amorphous HfO2 with 6.7 OH per nm², MoO2Cl2 adsorbed on a full inhibitor layer of bis(dimethylamino)dimethylsilane (bound by SiMe2(NMe2)2 + H* → SiC4H12N* + C2H7N; 1.7 per nm²), less one molecule per cell,, 1.19 nm² cell, gas at 10 Pa by transition-state theory on rev-vdW-DF2//r²SCAN+rVV10 (remark: not checked against measurements; one patch of a glass that a learned potential made; with estimated vibrations) => log₁₀ of the equilibrium fractional surface coverage of the undissociated molecule at 400 °C, reactions excluded -4.8
amorphous SiO2 with 4.1 Si-CH3 per nm², bis(cyclopentadienyl)ruthenium adsorbed, 1.45 nm² cell, gas at 10 Pa by transition-state theory on HSE06-D3(BJ)//r²SCAN+rVV10 (remark: not checked against measurements; one patch of a glass that a learned potential made; the slab may have a lower form) => log₁₀ of the equilibrium fractional surface coverage of the undissociated molecule at 250 °C, reactions excluded -7.2
bare W(110) surface, tris(cyclopentadienyl)lanthanum adsorbed on a full inhibitor layer of (dimethylamino)trimethylsilane (bound by SiMe3(NMe2) → SiC5H14N* + ½ H2; 2.0 per nm²), less one molecule per cell,, surface cell area 1.48 nm², p = 10 Pa by transition-state theory on rev-vdW-DF2//r²SCAN+rVV10 (remark: not checked against measurements; with estimated vibrations) => log₁₀ of the equilibrium fractional surface coverage of the undissociated molecule at 250 °C, reactions excluded 0.0
clean TiN (100) facet, (cyclopentadienyl)indium adsorbed on a full inhibitor layer of aniline (bound by aniline → C6H6N* + ½ H2; 4.5 per nm²), surface cell area 1.78 nm², p = 10 Pa by transition-state theory on rev-vdW-DF2//r²SCAN+rVV10 (remark: not checked against measurements; its electronic state is in doubt; with estimated vibrations) => log₁₀ of the equilibrium fractional surface coverage of the undissociated molecule at 250 °C, reactions excluded -10.5
bare Ru(0001) surface, HfCl4 adsorbed on a full inhibitor layer of 1-octanethiol (bound by OctSH → C8H17S* + ½ H2; 5.7 per nm²), surface cell area 1.57 nm², p = 10 Pa by transition-state theory on rev-vdW-DF2//r²SCAN+rVV10 (remark: not checked against measurements; with estimated vibrations) => log₁₀ of the equilibrium fractional surface coverage of the undissociated molecule at 250 °C, reactions excluded -10.9
4H-SiC(0001), with one OH on each top Si atom, tetrakis(ethylmethylamido)hafnium adsorbed, 1.80 nm² cell, gas at 10 Pa by transition-state theory on r²SCAN+rVV10 (remark: not checked against measurements; on the hexagonally stacked one of this polytype's two terraces) => log₁₀ of the equilibrium fractional surface coverage of the undissociated molecule at 250 °C, reactions excluded -8.9
bare Cu(110), RuO4 adsorbed, 1.08 nm² cell, gas at 10 Pa by transition-state theory on optB88-vdW//r²SCAN+rVV10 (remark: not checked against measurements) => log₁₀ of the equilibrium fractional surface coverage of the undissociated molecule at 250 °C, reactions excluded 0.0
amorphous Si3N4 with 4.3 NH2 and 4.3 NH per nm², carrying the product of N-H* + MoO2(acac)2 → N-MoO2(acac)* + Hacac, H2 adsorbed, 2.33 nm² cell, gas at 10 Pa by transition-state theory on rev-vdW-DF2//r²SCAN+rVV10 (remark: not checked against measurements; one patch of a glass that a learned potential made; the precursor's own reaction is doubtful; the reference surface relaxed to a lower form; the slab has a lower form) => log₁₀ of the equilibrium fractional surface coverage of the undissociated molecule at 250 °C, reactions excluded -7.5
Co(0001)-(1×1)-H with H in fcc sites, bis(ethylcyclopentadienyl)ruthenium adsorbed, surface cell area 0.84 nm², p = 10 Pa by transition-state theory on rev-vdW-DF2//r²SCAN+rVV10 (remark: not checked against measurements; another reaction may be faster; crowded by its periodic images) => log₁₀ of the equilibrium fractional surface coverage of the undissociated molecule at 250 °C, reactions excluded -5.2
Si(100)(2×1) saturated with one OH/H pair per dimer (all OH on one side of the row), HfCl4 adsorbed on a full inhibitor layer of (dimethylamino)trimethylsilane (bound by SiMe3(NMe2) + H* → SiC3H9* + C2H7N; 3.4 per nm²), surface cell area 1.18 nm², p = 10 Pa by transition-state theory on rev-vdW-DF2//r²SCAN+rVV10 (remark: not checked against measurements; with estimated vibrations) => log₁₀ of the equilibrium fractional surface coverage of the undissociated molecule at 250 °C, reactions excluded -10.8
amorphous MoO3 with 4.1 OH per nm² (a model of molybdenum's native oxide), bis(ethylcyclopentadienyl)ruthenium adsorbed on a full inhibitor layer of butanethiol (bound by BuSH + OH* → C4H9S* + H2O; 4.1 per nm²), less one molecule per cell,, 1.46 nm² cell, gas at 10 Pa by transition-state theory on r²SCAN+rVV10 (remark: not checked against measurements; one patch of a glass that a learned potential made; with estimated vibrations) => log₁₀ of the equilibrium fractional surface coverage of the undissociated molecule at 250 °C, reactions excluded -5.6
Al2O3 (amorphous, bare surface), HfCl4 adsorbed on a full inhibitor layer of aniline (bound by aniline → C6H6N* + H*; 2.7 per nm²), surface cell area 1.11 nm², p = 10 Pa by transition-state theory on r²SCAN+rVV10 (remark: not checked against measurements; one patch of a glass that a learned potential made; with estimated vibrations) => log₁₀ of the equilibrium fractional surface coverage of the undissociated molecule at 250 °C, reactions excluded -3.2